DFT results

With r2SCAN+U with the gap of HSE06, with independent particles, we obtain for orthorhombic Mo3Cr2O12 a film's extinction coefficient k at 365 nm of 0.00 and a film's refractive index n at 365 nm of 2.20. Calculations on Cu4Ba3As4 in C2/m, #12 with r2SCAN, with independent particles yield a film's extinction coefficient k at 365 nm of 1.71 and a film's refractive index n at 365 nm of 2.55. With r2SCAN, with independent particles, we obtain for GdBi4O8 in Cm a film's extinction coefficient k at 365 nm of 0.39 and a film's refractive index n at 365 nm of 2.79. Calculations on fcc Ir in Fm-3m with r2SCAN, with independent particles yield a film's extinction coefficient k at 365 nm of 4.08 and a film's refractive index n at 365 nm of 1.86. Calculations on Ho2RuIr3 in P63/mmc with r2SCAN, with independent particles yield a film's extinction coefficient k at 365 nm of 3.16 and a film's refractive index n at 365 nm of 2.48. With r2SCAN, with independent particles, we obtain for AuAg2Hf2 in Cmcm, #63 a film's extinction coefficient k at 365 nm of 2.29 and a film's refractive index n at 365 nm of 2.20. With r2SCAN, with independent particles, we obtain for ZnSc2N in Cmcm, #63 a film's extinction coefficient k at 365 nm of 1.76 and a film's refractive index n at 365 nm of 2.05. Calculations on V6O13 in C2/m, #12 with r2SCAN, with independent particles yield a film's extinction coefficient k at 365 nm of 0.64 and a film's refractive index n at 365 nm of 2.97. With r2SCAN, with independent particles, we obtain for VFe2Si in Fm-3m, #225 a film's extinction coefficient k at 365 nm of 3.42 and a film's refractive index n at 365 nm of 2.58. Calculations on Sc2Zr3C4 in C2/m with r2SCAN, with independent particles yield a film's extinction coefficient k at 365 nm of 1.74 and a film's refractive index n at 365 nm of 2.60. With r2SCAN, with independent particles, we obtain for Hf2NS in P6_3/mmc, #194 a film's extinction coefficient k at 365 nm of 2.59 and a film's refractive index n at 365 nm of 1.87. Calculations on Ti2La2O7 in C2/m, #12 with r2SCAN with the gap of HSE06, with independent particles yield a film's extinction coefficient k at 365 nm of 0.00 and a film's refractive index n at 365 nm of 2.02. With r2SCAN+rVV10, with independent particles, we obtain for SnSc5Te5 in C2/m, #12 a film's extinction coefficient k at 365 nm of 1.86 and a film's refractive index n at 365 nm of 2.55. Calculations on V4Mo2O13 in P1 with r2SCAN+U with the gap of HSE06, with independent particles yield a film's extinction coefficient k at 365 nm of 0.50 and a film's refractive index n at 365 nm of 2.03. With r2SCAN, with independent particles, we obtain for L21 AlZrCu2 a film's extinction coefficient k at 365 nm of 2.10 and a film's refractive index n at 365 nm of 3.26. Calculations on Pb6DyNa in P4/mmm, #123 with r2SCAN, with independent particles yield a film's extinction coefficient k at 365 nm of 3.09 and a film's refractive index n at 365 nm of 1.18.